{"formula": "molybdenum diselenide", "case": "2D form, +1.2% uniaxial strain in its plane, at right angles to a shortest lattice vector", "xc": "DFT (LDA)", "electron affinity [eV]": 3.8}